DFT results

formula; space group; case; method; remark; substitution energy [eV]
Cu4InGa3O8; P2/m; Al_Ga center (site 1 of 3), 1/6 substitution; GGA-PBEsol; -; -2.69
B1 zirconium carbide; -; N_C center, 1/16 substitution; DFT-LDA; doubtful: it includes the strain energy of another functional's geometry; -3.03
Ge2SiC; P3m1; Al substituting for Si (next to 4 C), 1 in 8; MACE-MPA-0 (machine-learned potential); -; -0.14
alpha-Si3N4; P31c; S substituting for N (site 1 of 4), 1 in 16; PBE+D3; doubtful: it includes the strain energy of another functional's geometry; 5.40
TiSn2SSe5; P3m1; Sb substituting for Se (site 5 of 5), 1 in 20; PET-OMat-S+D3(BJ) (machine-learned potential); -; 1.41
ordered MoS1.25Se0.75; P3m1; Ta_Mo center (site 3 of 4), 1/12 substitution; r²SCAN; doubtful: it includes the strain energy of another functional's geometry; -0.74
ordered Mg0.5Zn0.5Se; P3m1; As_Se center (next to 1 Mg and 3 Zn), biaxial ε∥ = -0.8% on (0001), doping level 1/18; GGA-PBEsol; -; 2.33
fluorite-type nickel disilicide; -; Ge_Si center, 1/16 substitution; PET-MAD-S 1.6 (machine-learned potential); -; 0.53